Simulation summary

## the aqueous equilibrium [Ba(H3SiO4)(H2O)8]⁺ ⇌ [Ba(H2SiO4)(H2O)8] + H⁺, ligand, in any protonation state: silicate
ωB97M-V/C-PCM//B3LYP-D4 with no outer waters and a literature proton hydration energy results
remark: the same calculation in ωB97M-V/SMD missed its lab check
pK_a at 25 °C: 15.9

## loss of H⁺ from [Co(HSO<sub>4</sub>)(H<sub>2</sub>O)<sub>5</sub>]²⁺ to form [Co(SO<sub>4</sub>)(H<sub>2</sub>O)<sub>5</sub>]⁺ in aqueous solution, ligand, in any protonation state: sulfate
ωB97M-V/SMD//B3LYP-D4 with no outer waters and a literature proton hydration energy results
remark: this method missed its lab check; the method's mean absolute error on like measurements is 4.1 log units
pK_a at 25 °C: -11.6
standard reaction Gibbs energy at 25 °C: -66.0 kJ mol⁻¹

## the aqueous equilibrium [Mn(C4H5O6)(H2O)4]⁺ ⇌ [Mn(C4H4O6)(H2O)3] + H2O + H⁺, ligand, in any protonation state: L-tartrate
ωB97M-V/SMD//B3LYP-D4 with no outer waters and a literature proton hydration energy results
remark: this method missed its lab check; the method's mean absolute error on like measurements is 4.1 log units
pK_a at 25 °C: -1.1
standard reaction Gibbs energy at 25 °C: -6.2 kJ mol⁻¹

## the aqueous equilibrium [Pd(HSO4)(H2O)3]⁺ ⇌ [Pd(SO4)(H2O)3] + H⁺, ligand, in any protonation state: sulfate
r2SCAN-D4/SMD//B3LYP-D4 with no outer waters and a literature proton hydration energy results
remark: the same calculation in ωB97M-V/SMD missed its lab check; the method's mean absolute error on like measurements is 4.0 log units
pK_a at 25 °C: -7.3

## formation of [Sn(C<sub>6</sub>H<sub>5</sub>O<sub>7</sub>)(H<sub>2</sub>O)]⁻ from aqueous [Sn(C<sub>6</sub>H<sub>6</sub>O<sub>7</sub>)(H<sub>2</sub>O)<sub>2</sub>] with release of H<sub>2</sub>O and H⁺, ligand, in any protonation state: citrate
ωB97M-V/SMD//B3LYP-D4 with 12 explicit outer waters results
remark: this method missed its lab check; the method's mean absolute error on like measurements is 1.6 log units
pK_a at 25 °C: 2.8
standard reaction Gibbs energy at 25 °C: 16.2 kJ mol⁻¹

## the aqueous equilibrium [Fe(C2O4)(H2O)4] ⇌ [Fe(C2O4)(OH)(H2O)3]⁻ + H⁺, ligand, in any protonation state: oxalate
ωB97M-V/SMD//B3LYP-D4 with 12 explicit outer waters results
remark: this method missed its lab check; the method's mean absolute error on like measurements is 1.6 log units
pK_a at 25 °C: 7.5
standard reaction Gibbs energy at 25 °C: 42.9 kJ mol⁻¹

## aqueous-phase conversion of [Sr(C<sub>6</sub>H<sub>5</sub>O<sub>2</sub>)(H<sub>2</sub>O)<sub>7</sub>]⁺ to [Sr(C<sub>6</sub>H<sub>4</sub>O<sub>2</sub>)(H<sub>2</sub>O)<sub>6</sub>] with release of H<sub>2</sub>O and H⁺, ligand, in any protonation state: catecholate
r2SCAN-D4/SMD//B3LYP-D4 with 12 explicit outer waters results
remark: the same calculation in ωB97M-V/SMD missed its lab check; the method's mean absolute error on like measurements is 2.6 log units
pK_a at 25 °C: 4.3

## reaction [Ru(C<sub>2</sub>H<sub>4</sub>NO<sub>2</sub>)(H<sub>2</sub>O)<sub>4</sub>]⁺(aq) ⇌ [Ru(C<sub>2</sub>H<sub>4</sub>NO<sub>2</sub>)(OH)(H<sub>2</sub>O)<sub>3</sub>](aq) + H⁺(aq), ligand, in any protonation state: glycinate
ωB97M-V/SMD//B3LYP-D4 with 12 explicit outer waters results
remark: this method missed its lab check; the method's mean absolute error on like measurements is 1.6 log units
pK_a at 25 °C: 9.9
standard reaction Gibbs energy at 25 °C: 56.6 kJ mol⁻¹

## formation of [Fe(C<sub>3</sub>H<sub>2</sub>O<sub>4</sub>)(OH)(H<sub>2</sub>O)<sub>2</sub>]⁻ from aqueous [Fe(C<sub>3</sub>H<sub>2</sub>O<sub>4</sub>)(H<sub>2</sub>O)<sub>4</sub>] with release of H<sub>2</sub>O and H⁺, ligand, in any protonation state: malonate
r2SCAN-D4/SMD//B3LYP-D4 with no outer waters and a literature proton hydration energy results
remark: the same calculation in ωB97M-V/SMD missed its lab check; the method's mean absolute error on like measurements is 4.0 log units
pK_a at 25 °C: 9.2

## the aqueous equilibrium [Pt(SO4)(H2O)3] ⇌ [Pt(SO4)(OH)(H2O)2]⁻ + H⁺, ligand, in any protonation state: sulfate
LC-ωPBE-D3(BJ)/SMD//B3LYP-D4 with no outer waters and a literature proton hydration energy results
remark: the same calculation in ωB97M-V/SMD missed its lab check; the method's mean absolute error on like measurements is 4.1 log units
pK_a at 25 °C: 4.2

## acid–base equilibrium [Ru(C<sub>3</sub>H<sub>4</sub>N<sub>2</sub>)<sub>2</sub>(H<sub>2</sub>O)<sub>4</sub>]³⁺ ⇌ H⁺ + [Ru(C<sub>3</sub>H<sub>4</sub>N<sub>2</sub>)<sub>2</sub>(OH)(H<sub>2</sub>O)<sub>3</sub>]²⁺ in aqueous medium, ligand, in any protonation state: imidazole
PBE0-D3(BJ)/SMD//B3LYP-D4 with 12 explicit outer waters results
remark: the same calculation in ωB97M-V/SMD missed its lab check; the method's mean absolute error on like measurements is 2.2 log units
pK_a at 25 °C: -1.2